DFT results

Within r2SCAN, the InNa$_{5}$O$_{4}$(010) surface [Pmmn, no. 59] (d$_{slab}$ = 11.4 Å) is found to have a surface formation energy of 0.80 J/m².
Within r2SCAN, the (10-10) surface of RhPdO2 [R-3m] (5.2 Å film) is found to have a surface formation energy of 1.81 J/m².
Within N12, the IrRh$_{4}$(10-11) surface [R-3m, no. 166] (d$_{slab}$ = 4.6 Å) (remark: doubtful: it includes the strain energy of another functional's geometry) is found to have a surface formation energy of 2.67 J/m².
Within SevenNet-0+D3(BJ) (machine-learned potential), the AgBa$_{2}$LiP$_{2}$(11-20) surface [P-6m2, no. 187] (d$_{slab}$ = 11.1 Å) is found to have a surface formation energy of 0.86 J/m².
the InPd$_{2}$SiSr(100) surface [P4/nmm, no. 129] (d$_{slab}$ = 6.5 Å) was studied in CHGNet 0.3.0 (machine-learned potential), where its surface formation energy equals 0.55 J/m².
Within PBEsol, the tin niobate(001) surface [C2/c, no. 15] (d$_{slab}$ = 5.6 Å) (remark: doubtful: the cells may differ in a second way, such as a distortion that only some of them made, so their differences needn't come from the stated change) is found to have a surface formation energy of 0.44 J/m².
the Ga$_{4}$LaTi$_{2}$(100) surface [I4/mmm, no. 139] (d$_{slab}$ = 13.7 Å) was studied in r2SCAN, where its surface formation energy equals 1.43 J/m².
the GeNiPt$_{5}$Si$_{2}$(010) surface [Amm2, no. 38] (d$_{slab}$ = 11.5 Å) was studied in r2SCAN+rVV10 (remark: doubtful: it includes the strain energy of another functional's geometry), where its surface formation energy equals 1.86 J/m².
the AgCaF$_{4}$(101) surface [I4$_{1}$/a, no. 88] (d$_{slab}$ = 9.9 Å) was studied in SevenNet-0+D3(BJ) (machine-learned potential) (remark: doubtful: the cells may differ in a second way, such as a distortion that only some of them made, so their differences needn't come from the stated change), where its surface formation energy equals 0.35 J/m².
the Fe$_{2}$GaTi(110) surface [Fm-3m, no. 225] (d$_{slab}$ = 8.1 Å) was studied in PBEsol+SOC (remark: doubtful: it includes the strain energy of another functional's geometry), where its surface formation energy equals 2.20 J/m².
Within PET-OMat-S (machine-learned potential), the hexagonal palladium monotelluride(10-10) surface (d$_{slab}$ = 10.8 Å) is found to have a surface formation energy of 0.38 J/m².
the La$_{2}$Sb(001) surface [P4/nmm, no. 129] (d$_{slab}$ = 9.0 Å) was studied in HSE06 (remark: doubtful: it includes the strain energy of another functional's geometry), where its surface formation energy equals 0.68 J/m².
The (100) surface of BaIr2GaSn [P4/nmm] (6.6 Å film) was studied in PBEsol, where its surface formation energy equals 1.08 J/m².
The (100) surface of ZrMn2P2 [I4/mmm] (3.8 Å film) was studied in PBEsol, where its surface formation energy equals 2.54 J/m².
the CsNbTe$_{4}$Tl$_{2}$(100) surface [I-42m, no. 121] (d$_{slab}$ = 20.5 Å) was studied in SCAN+rVV10 (remark: doubtful: it includes the strain energy of another functional's geometry), where its surface formation energy equals 0.24 J/m².
Within optB88-vdW, the (001) surface of RhGa4 [P-421c] (13.0 Å film) (remark: doubtful: it includes the strain energy of another functional's geometry) is found to have a surface formation energy of 0.95 J/m².